{"compound": "ScBiSe₂Te", "system": "two-dimensional (2D) nanosheet, parallel bilayer, Te-on-Se stacking", "method": "PBE+D3(BJ)", "lattice parameter along the a axis [angstrom]": 4.036, "mean nearest-neighbour (NN) spacing [angstrom]": 2.829, "thickness between the outermost atoms [angstrom]": 17.31, "interlayer separation d (center to center) [angstrom]": 10.46}
{"compound": "Bi₃N₄", "system": "two-dimensional (2D) nanosheet", "method": "PBE+D3(BJ)", "lattice parameter along the a axis [angstrom]": 3.516, "mean nearest-neighbour (NN) spacing [angstrom]": 2.315, "thickness between the outermost atoms [angstrom]": 8.183}
{"compound": "PtSe2", "system": "sheet, two layers, parallel, Se over a deeper Se", "method": "PBE+D3(BJ)", "lattice parameter along the a axis [angstrom]": 3.734, "mean nearest-neighbour (NN) spacing [angstrom]": 2.518, "thickness between the outermost atoms [angstrom]": 7.593, "interlayer separation d (center to center) [angstrom]": 4.970}
{"compound": "DyLuIr₆B₄", "space_group": "P6/mmm", "system": "(1+1) SL", "method": "DFT (PBEsol)", "lattice parameter along the a axis [angstrom]": 5.393}
{"compound": "VNbO₄", "space_group": "I4̄m2", "method": "DFT (PBEsol)", "lattice parameter along the a axis [angstrom]": 3.857, "unit-cell parameter c [angstrom]": 9.642, "calculated density [g/cm3]": 4.812, "mean nearest-neighbour (NN) spacing [angstrom]": 1.969, "mean separation ⟨d⟩ between niobium and its 6 closest neighbors [angstrom]": 1.980}
{"compound": "platinum dioxide", "system": "two-dimensional (2D) nanosheet, 180°-twisted bilayer, O-on-O stacking", "method": "PBE+D3(BJ)", "lattice parameter along the a axis [angstrom]": 3.139, "mean nearest-neighbour (NN) spacing [angstrom]": 2.046, "thickness between the outermost atoms [angstrom]": 6.753, "interlayer separation d (center to center) [angstrom]": 4.853}
{"compound": "RbAu₃PI", "space_group": "P3m1", "method": "DFT (PBEsol)", "lattice parameter along the a axis [angstrom]": 5.872, "unit-cell parameter c [angstrom]": 6.239, "calculated density [g/cm3]": 7.436, "mean nearest-neighbour (NN) spacing [angstrom]": 2.591}
{"compound": "hafnium diselenide", "system": "two-dimensional (2D) nanosheet, 180°-twisted bilayer, Se-on-Se stacking", "method": "PBE+D3(BJ)", "lattice parameter along the a axis [angstrom]": 3.724, "mean nearest-neighbour (NN) spacing [angstrom]": 2.669, "thickness between the outermost atoms [angstrom]": 9.859, "interlayer separation d (center to center) [angstrom]": 6.693}